Calculated properties

compound, symmetry, system, method, calculated E_g [eV]
Ni₃Al₄, C2/m, using the Ni₃Sn₄ cell parameters, r²SCAN, 0.00